First-principles data

We ran r²SCAN on monoclinic AlNi3YZn in P2/m, No. 10 and found that its reflectance (450 nm) is 51 %, its reflectance (550 nm) is 59 %, its reflectance (633 nm) is 60 % and its reflectance (650 nm) is 60 %.
When tetragonal Fe4VZr3 in P4/mmm, No. 123 is calculated with r²SCAN, the reflectance (450 nm) is 49 %, the reflectance (550 nm) is 52 %, the reflectance (633 nm) is 52 % and the reflectance (650 nm) is 53 %.
When tetragonal Ga4NbNi5 in P4/mmm, No. 123 is calculated with r²SCAN, the reflectance (450 nm) is 45 %, the reflectance (550 nm) is 43 %, the reflectance (633 nm) is 46 % and the reflectance (650 nm) is 47 %.
We ran r²SCAN on La2RhPtZn4 in Amm2 and found that its reflectance (450 nm) is 53 %, its reflectance (550 nm) is 52 %, its reflectance (633 nm) is 49 % and its reflectance (650 nm) is 49 %.
We ran r²SCAN on tetragonal Pd9Ta2Zn in P4/mmm, No. 123 and found that its reflectance (450 nm) is 61 %, its reflectance (550 nm) is 65 %, its reflectance (633 nm) is 61 % and its reflectance (650 nm) is 60 %.
When Ba2Pd3PtIn4 in P-4m2 is calculated with r²SCAN, the reflectance (450 nm) is 42 %, the reflectance (550 nm) is 67 %, the reflectance (633 nm) is 67 % and the reflectance (650 nm) is 67 %.
We ran r²SCAN on tetragonal Sn2TiV5 in P-4m2, No. 115 and found that its reflectance (450 nm) is 51 %, its reflectance (550 nm) is 55 %, its reflectance (633 nm) is 54 % and its reflectance (650 nm) is 54 %.
We ran r²SCAN on hexagonal NiS2Ti6 in P-62m, No. 189 and found that its reflectance (450 nm) is 52 %, its reflectance (550 nm) is 57 %, its reflectance (633 nm) is 61 % and its reflectance (650 nm) is 61 %.
When tetragonal Au2LaSn2 in P4/nmm, No. 129 is calculated with r²SCAN, the reflectance (450 nm) is 55 %, the reflectance (550 nm) is 56 %, the reflectance (633 nm) is 57 % and the reflectance (650 nm) is 57 %.
When tetragonal Ni4Sn2Sr in I4/mcm, No. 140 is calculated with r²SCAN, the reflectance (450 nm) is 37 %, the reflectance (550 nm) is 39 %, the reflectance (633 nm) is 43 % and the reflectance (650 nm) is 44 %.
We ran r²SCAN on tetragonal CoGa2LaRu in I-4m2, No. 119 and found that its reflectance (450 nm) is 46 %, its reflectance (550 nm) is 49 %, its reflectance (633 nm) is 53 % and its reflectance (650 nm) is 55 %.
When tetragonal BFeNY in P4/nmm, No. 129 is calculated with r²SCAN, the reflectance (450 nm) is 41 %, the reflectance (550 nm) is 38 %, the reflectance (633 nm) is 39 % and the reflectance (650 nm) is 40 %.
We ran r²SCAN on cubic MgRh2Si in Fm-3m, No. 225 and found that its reflectance (450 nm) is 51 %, its reflectance (550 nm) is 44 %, its reflectance (633 nm) is 46 % and its reflectance (650 nm) is 47 %.
When orthorhombic Cu3Ni in Pmmm, No. 47 is calculated with r²SCAN, the reflectance (450 nm) is 60 %, the reflectance (550 nm) is 64 %, the reflectance (633 nm) is 65 % and the reflectance (650 nm) is 65 %.
We ran r²SCAN on orthorhombic B2Hf2Ti in Immm, No. 71 and found that its reflectance (450 nm) is 48 %, its reflectance (550 nm) is 53 %, its reflectance (633 nm) is 51 % and its reflectance (650 nm) is 52 %.
We ran r²SCAN on Mg2Au3Ga in P-3m1 and found that its reflectance (450 nm) is 82 %, its reflectance (550 nm) is 82 %, its reflectance (633 nm) is 79 % and its reflectance (650 nm) is 78 %.
When cubic AgAuLaMg in F-43m, No. 216 is calculated with r²SCAN, the reflectance (450 nm) is 44 %, the reflectance (550 nm) is 51 %, the reflectance (633 nm) is 67 % and the reflectance (650 nm) is 68 %.
We ran r²SCAN on ZrTi3C2Sb2 in P3m1 and found that its reflectance (450 nm) is 42 %, its reflectance (550 nm) is 51 %, its reflectance (633 nm) is 57 % and its reflectance (650 nm) is 57 %.
When tetragonal Cu2PrSn2 in P4/nmm, No. 129 is calculated with r²SCAN, the reflectance (450 nm) is 54 %, the reflectance (550 nm) is 55 %, the reflectance (633 nm) is 54 % and the reflectance (650 nm) is 53 %.
We ran r²SCAN on orthorhombic CuGaZn2 in Pmmn, No. 59 and found that its reflectance (450 nm) is 79 %, its reflectance (550 nm) is 73 %, its reflectance (633 nm) is 72 % and its reflectance (650 nm) is 72 %.
We ran r²SCAN on ThCrB4 in Pbam and found that its reflectance (450 nm) is 41 %, its reflectance (550 nm) is 44 %, its reflectance (633 nm) is 44 % and its reflectance (650 nm) is 44 %.
We ran r²SCAN on tetragonal Ag2LaZn2 in I4/mmm, No. 139 and found that its reflectance (450 nm) is 64 %, its reflectance (550 nm) is 65 %, its reflectance (633 nm) is 65 % and its reflectance (650 nm) is 67 %.
When tetragonal Ga2MnV in P4/mmm, No. 123 is calculated with r²SCAN, the reflectance (450 nm) is 47 %, the reflectance (550 nm) is 52 %, the reflectance (633 nm) is 53 % and the reflectance (650 nm) is 54 %.
We ran r²SCAN on orthorhombic Cu4LaY in Immm, No. 71 and found that its reflectance (450 nm) is 42 %, its reflectance (550 nm) is 64 %, its reflectance (633 nm) is 76 % and its reflectance (650 nm) is 77 %.
When orthorhombic PtSnSr in Pnma, No. 62 is calculated with r²SCAN, the reflectance (450 nm) is 42 %, the reflectance (550 nm) is 39 %, the reflectance (633 nm) is 51 % and the reflectance (650 nm) is 51 %.
When tetragonal Ge2PdPtSr in P4/nmm, No. 129 is calculated with r²SCAN, the reflectance (450 nm) is 47 %, the reflectance (550 nm) is 64 %, the reflectance (633 nm) is 71 % and the reflectance (650 nm) is 71 %.
We ran r²SCAN on rhombohedral AgCuRh2Sc4 in R-3m, No. 166 and found that its reflectance (450 nm) is 32 %, its reflectance (550 nm) is 42 %, its reflectance (633 nm) is 46 % and its reflectance (650 nm) is 46 %.
When orthorhombic AlCa4Sn3 in Pmm2, No. 25 is calculated with r²SCAN, the reflectance (450 nm) is 45 %, the reflectance (550 nm) is 46 %, the reflectance (633 nm) is 41 % and the reflectance (650 nm) is 41 %.
When Mg4IrPdGe2 in P-6m2 is calculated with r²SCAN, the reflectance (450 nm) is 47 %, the reflectance (550 nm) is 50 %, the reflectance (633 nm) is 54 % and the reflectance (650 nm) is 53 %.
We ran r²SCAN on tetragonal Pt4Rh4Ru in I4/mmm, No. 139 and found that its reflectance (450 nm) is 75 %, its reflectance (550 nm) is 79 %, its reflectance (633 nm) is 79 % and its reflectance (650 nm) is 79 %.
When Ra2AmOsO6 in Fm-3m is calculated with r²SCAN, the reflectance (450 nm) is 13 %, the reflectance (550 nm) is 14 %, the reflectance (633 nm) is 12 % and the reflectance (650 nm) is 13 %.
When monoclinic Ga2Ge4Sr3 in C2/m, No. 12 is calculated with r²SCAN, the reflectance (450 nm) is 51 %, the reflectance (550 nm) is 49 %, the reflectance (633 nm) is 48 % and the reflectance (650 nm) is 48 %.